Computed values

r2SCAN gives Be2Si3CN4 (space group P21) (remark: no self-trapped carrier was found) a self-trapped hole (STH) binding energy of 0.00 eV. r2SCAN predicts that AlCu2BS4 (space group I-4, tetragonal) (remark: no self-trapped carrier was found) has a self-trapped hole (STH) binding energy of 0.00 eV. r2SCAN gives Ge3Te2O12 (space group P21/c) a self-trapped hole (STH) binding energy of 1.12 eV, a hole polaron level above the VBM of 2.58 eV and an O-site self-trapped hole (STH) level above the valence band edge of 2.58 eV. r2SCAN predicts that B3 MgS has a self-trapped hole (STH) binding energy of 0.22 eV and a hole polaron level above the VBM of 0.94 eV. r2SCAN predicts that Rb2GeBr4 (space group Pnma, orthorhombic) has a self-trapped hole (STH) binding energy of 0.97 eV and a hole polaron level above the VBM of 2.26 eV. r2SCAN predicts that sodium gallium oxide (NaGaO2) (space group Pna21, orthorhombic) has a self-trapped hole (STH) binding energy of 0.68 eV, a hole polaron level above the VBM of 1.86 eV and an O-site self-trapped hole (STH) level above the valence band edge of 1.86 eV. r2SCAN predicts that CaSiN2 (space group I-42d, tetragonal) has a self-trapped hole (STH) binding energy of 0.30 eV and a hole polaron level above the VBM of 1.11 eV. r2SCAN predicts that Na2CaO4 (space group C2/c, monoclinic) has a self-trapped hole (STH) binding energy of 1.24 eV and a hole polaron level above the VBM of 2.83 eV. r²SCAN+rVV10 predicts that B10O9N4 (space group P-6, hexagonal) (remark: no self-trapped carrier was found) has a self-trapped hole (STH) binding energy of 0.00 eV. r2SCAN gives tetragonal YLiF4 a self-trapped hole (STH) binding energy of 1.79 eV and a hole polaron level above the VBM of 4.25 eV. r2SCAN gives RbCsTe2O2F10 (space group P1, triclinic) a self-trapped hole (STH) binding energy of 1.48 eV and a hole polaron level above the VBM of 3.00 eV. r²SCAN+rVV10 gives H8Si9C4O15F6 (space group P1) (remark: no self-trapped carrier was found) a self-trapped hole (STH) binding energy of 0.00 eV. r²SCAN+rVV10 predicts that cesium calcium cadmium chloride (Cs2CaCdCl6) (space group Fm-3m, cubic) has a self-trapped hole (STH) binding energy of 0.80 eV and a hole polaron level above the VBM of 2.52 eV. r²SCAN+rVV10 predicts that Sn(PO4)(OH)·H2O (space group P-1, triclinic) has a self-trapped hole (STH) binding energy of 1.32 eV, a hole polaron level above the VBM of 3.12 eV and an O-site self-trapped hole (STH) level above the valence band edge of 3.12 eV. r2SCAN gives TlGa5O6H6F12 (space group P-1, triclinic) a self-trapped hole (STH) binding energy of 1.31 eV and a hole polaron level above the VBM of 2.82 eV. r2SCAN predicts that lithium protactinium oxide (LiPa3O8) (space group I4/mmm, tetragonal) has a self-trapped hole (STH) binding energy of 0.19 eV and a hole polaron level above the VBM of 0.66 eV.